DFT results

When gaseous YO (name: yttrium monoxide) is calculated with binary-encounter-Bethe (BEB) theory on Hartree-Fock orbitals with an ωB97M-V threshold (remark: not checked against measurements; Hartree-Fock's electronic state may differ from DFT's), the total ionization cross section at an incident electron energy of 50 eV is 7.07 Å², the total ionization cross section at an incident electron energy of 70 eV is 7.08 Å², the total ionization cross section at an incident electron energy of 100 eV is 6.70 Å², the total ionization cross section at an incident electron energy of 200 eV is 5.22 Å², the total ionization cross section at an incident electron energy of 500 eV is 3.06 Å² and the total ionization cross section at an incident electron energy of 1000 eV is 1.86 Å².

When the gas-phase reaction LaCl3(NMe3) → LaCl3 + NMe3 is calculated with a collision-limit estimate on PBE0-D3(BJ) (remark: not checked against measurements), the common logarithm of an upper bound on the high-pressure-limit rate constant in s⁻¹ at 200 °C is 3.5, the common logarithm of an upper bound on the high-pressure-limit rate constant in s⁻¹ at 300 °C is 6.2 and the common logarithm of an upper bound on the high-pressure-limit rate constant in s⁻¹ at 400 °C is 8.1.

We ran rev-vdW-DF2//r2SCAN+rVV10 on the reaction SiH3CH3(g) → SiH3* + CH3* (dissociative adsorption) at two neighbouring rebonded atoms at a step's foot (bare Si and bare Si) on otherwise H-terminated Si(001)-(2×1) with rebonded SB steps (4.73 nm² simulation cell) (remark: not checked against measurements) and found that its E_ads before reaction (negative = bound) is -0.33 eV and its reaction energy relative to the separated reactants is -2.51 eV.

When a surface Ir atom (bonded to 9 Ir, and to C and Mo of the adsorbate; 1.0 Å below the adsorbate-free surface's top heavy atom; one of 3 alike) beside reacted Mo(CO)6 (split into C5MoO5 (on Ir and O) and CO (on Ir)) on Ir(111) surface with a 1/4 ML (2×2) oxygen overlayer in fcc hollow sites (adsorbed at an areal density of 0.98/nm²) is calculated with PBEsol ΔSCF on r2SCAN+rVV10 geometries (remark: its lab check passed, but had no case like this; other products may be lower), the E_B(Ir 4f7/2) (E_F = 0, calibrated to one experimental line) is 60.68 eV and the Ir 4f7/2 CLS relative to the substrate component is -0.13 eV.

We ran r2SCAN on r2SCAN+rVV10 geometries on a vacancy of O at the head-to-tail 90° domain wall on (011) in polar orthorhombic (Pca21) HfO2 (a twin that exchanges b and c, by the operation (a,c,b), charge 0, defect at (0.25, 0.75, 0.75) of the non-polar parent's cell, 3-fold O site, one defect per 74 Å² of wall) (remark: not checked against measurements) and found that its magnitude of ΔE between the domains on either side of the wall is 0.001 eV.

We ran r2SCAN on HSE06 geometries on Y_Si in β-silicon nitride (charge 0, spin 1/2, about Cs symmetry, nucleus: Y with 5 N at 2.08 to 2.84 Å, part of the defect, 2.17 Å from the atom with the most spin) and found that its spin density integrated over the atom's Voronoi cell is -0.006 electrons.

When POF3* on Mo(110) is calculated with detailed balance with unit sticking on r2SCAN+rVV10//rev-vdW-DF2 (remark: the same calculation in rev-vdW-DF2 missed its lab check on binding energies), the log10(k_d/s⁻¹) for desorption at 200 °C is -3.4, the log10(k_d/s⁻¹) for desorption at 300 °C is 0.0 and the log10(k_d/s⁻¹) for desorption at 400 °C is 2.4.

We ran DD-PBE0 on O interstitial in amorphous In2O3 (at a site where it rests at charge 0 as a peroxide ion, with O bonded to In at 2.20 Å, In at 2.49 Å, In at 2.58 Å, In at 2.65 Å, and O bonded to In at 2.21 Å, In at 2.27 Å, In at 2.31 Å) (remark: a learned potential made the glass; not checked against measurements, and a related check on crystals missed; one site in one model) and found that its (0/2-) charge transition level below the CBM is 0.31 eV and its (0/2-) charge transition level above the VBM is 2.22 eV.

When surface decomposition of CH3N* to CH3* + N* on the Si termination of CoSi2(111) is calculated with RPBE//rev-vdW-DF2 (remark: not checked against measurements; the surface itself rearranges), the ΔE_rxn (species adsorbed separately) is 0.48 eV.

We ran HSE06 on r2SCAN geometries on an O atom (bonded to 1 In and 2 Zn; 3.08 Å from the defect) at an O vacancy holding two H (charge +2; as one H on metal and a hydroxyl; the missing O was bonded to 1 In, 1 Ga and 2 Zn; nearest metals Zn at 1.7 Å, Ga at 2.0 Å, Zn at 2.1 Å, In at 3.0 Å and Ga at 3.4 Å) in In-Ga-Zn oxide (amorphous, 3:1:2 metal atomic ratio) (remark: such values missed their lab check; a learned potential made the glass; includes a lasting rearrangement of the glass) and found that its NQCC C_Q for ¹⁷O is 4.87 MHz.

When single Y atom on freestanding 1T-HfSe2 monolayer with one Se vacancy in the top Se layer (adsorption from the upper side, relaxed) is calculated with r2SCAN+rVV10 (remark: this method missed its lab check), the height above the mid-plane of the sheet is 2.46 Å.

When the transition state (TS) of WF6(g) + SiH(OSiH3)3(g) → WHF5(g) + SiF(OSiH3)3(g) (singlet path; second reactant: a molecular model of a hydride; surface modeled: silica) is calculated with ωB97X-D3(BJ), the incipient Si–F bond distance is 1.89 Å and the MBO(Si···F) for the bond being formed is 0.53.

We ran r2SCAN on Sc on Al's site paired with one Al vacancy in Al2Sc (Fd-3m) (remark: not checked against measurements) and found that its volume of migration is 7.2 Å³, its attempt frequency from Vineyard theory is 2.0 THz and its absolute value of the saddle-point imaginary phonon frequency is 3.7 THz.

We ran CCSD(T)//ωB97X-D3(BJ) on the electron-attachment-induced cleavage of vapor-phase C2H5Br into neutral CH3CHBr and the atomic hydrogen anion (parent molecule: bromoethane) (remark: not checked against measurements) and found that its thermochemical threshold at 0 K is 3.46 eV.

We ran r2SCAN+rVV10 on the etch step (*O)3Si(CF3) + HF(g) + H2O(g) → (*O)2SiF(CF3) + *OH + H2O(g) (HF breaking the Si-O back bond, with H2O as the proton's relay) on α-cristobalite SiO2(101) with 4.9 single silanols per nm² (1.63 nm² cell) (remark: not checked against measurements; the product is barely a minimum) and found that its energy change on forming the adsorbed products from the separated reactants is 0.10 eV.

When the aqueous equilibrium [Co(H2O)6]³⁺ + Cl⁻ ⇌ [CoCl(H2O)5]²⁺ + H2O is calculated with r2SCAN-D4/SMD//B3LYP-D4 with no outer waters (remark: the same calculation in ωB97M-V/SMD missed its lab check; the method's mean absolute error on like measurements is 8.8 log units), the binding constant expressed as log10 K at 25 °C is 15.7.

We ran transition-state theory on rev-vdW-DF2//r2SCAN+rVV10 on the reaction [C2H5O]* + MoO2Cl2 → Cl* + [C2H5O]MoO2Cl at a full inhibitor layer of ethanol (bound by EtOH → C2H5O* + ½ H2; 6.7 per nm²), less one molecule per cell, on bare TiN(100) (1.78 nm² cell, gas at 10 Pa) (remark: not checked against measurements; its electronic state is in doubt; no saddle was found; the adsorbed product is only the whole precursor, with a bridging ligand; the products lie above the transition state; with estimated vibrations) and found that its lg(r_net / s⁻¹) per site, competing pathways excluded, T = 250 °C is -12.8, its lg(r_net / s⁻¹) per site, competing pathways excluded, T = 400 °C is -5.4 and its lg(r_net / s⁻¹) per site, competing pathways excluded, T = 550 °C is -0.7.

When the nitrogen-on-oxygen substitutional defect in amorphous indium-gallium-zinc oxide (In:Ga:Zn molar ratio of 2:1:2) (where the removed O had bonds to Ga (1.94 Å), Zn (1.98 and 1.99 Å) and In (2.22 Å)) is calculated with HISS (remark: a learned potential made the glass; not checked against measurements, and a related check on crystals missed; one site in one model; includes a lasting rearrangement of the glass), the (1+/1-) charge transition level below the CBM is 1.14 eV and the (1+/1-) charge transition level above the VBM is 2.15 eV.

We ran DLPNO-CCSD(T)/CBS//B3LYP-D4 plus ωB97M-V/SMD solvation on the aqueous oxidation of the Si-H bond of Si(OSiH3)(SiH3)(OH)-H (a cluster model of silicon with oxygen) by HO2⁻ (1 M etchant, +3 explicit H2O, multi-step oxidation) (remark: this method missed its lab check; the change with temperature is unreliable) and found that its lg(k/s⁻¹) per bond from Eyring theory at 80 °C and c(etchant) = 1 mol/L is 6.3.

We ran RPBE//rev-vdW-DF2 on the surface reaction SiF4(ads) → SiF3(ads) + F(ads) on C49-TiSi2(021) with Si termination (lattice parameters a < c < b) (remark: not checked against measurements) and found that its ΔE_rxn (species adsorbed separately) is -0.07 eV.

We ran r2SCAN+rVV10 on an m-ZrO2 (-111) slab in vacuum (P21/c, 3 cation layers) (nothing adsorbed on either face) (remark: not checked against measurements; the k-mesh can miss a band edge) and found that its IP (average of both sides) is 6.84 eV, its mean electron affinity of the two faces is 2.73 eV and its computed electronic band gap (counting any surface states) is 4.11 eV.

When an O atom (bonded to 1 In, 1 Ga and 1 Zn; 3.37 Å from the defect) at interstitial H (charge -1; as H on metal; nearest metals In at 1.8 Å, Ga at 2.7 Å, Zn at 2.8 Å, Ga at 3.1 Å and In at 3.3 Å) in underdense amorphous InGaZnO4 of density 4.75 g/cm³ is calculated with LAK on r2SCAN geometries (remark: such values missed their lab check; a learned potential made the glass; usually not the lowest form at this charge), the NQCC C_Q for ¹⁷O is 4.47 MHz.

When the ligand-exchange channel of the gas-phase TaCl5 + SiH3N(CH3)2 reaction leading to Ta(N(CH3)2)Cl4 + SiH3Cl is calculated with ωB97X-D3(BJ), the distance between the newly bonded Ta and N atoms in the first product is 1.90 Å, the MBO of the newly formed Ta–N bond in product 1 is 1.35, the charge on Ta in the first product from Hirshfeld population analysis is 0.63 e, the length of the new silicon–chlorine bond in the second reaction product is 2.05 Å, the MBO of the newly formed Si–Cl bond in product 2 is 1.13 and the Hirshfeld charge on Si in the second product is 0.34 e.

We ran LDA on a 5-layer stack of BN in Ab Ca Ab Bc Cb stacking (stacking sequence read from the bottom up, capital letters denote anions) (remark: not checked against measurements) and found that its mean on-site electrostatic potential of layer 2 with respect to that of layer 1 (layers labeled from the bottom) is -126.9 mV, its mean on-site electrostatic potential of layer 3 with respect to that of layer 2 (layers labeled from the bottom) is 142.4 mV, its mean on-site electrostatic potential of layer 4 with respect to that of layer 3 (layers labeled from the bottom) is 145.5 mV and its mean on-site electrostatic potential of layer 5 with respect to that of layer 4 (layers labeled from the bottom) is -12.7 mV.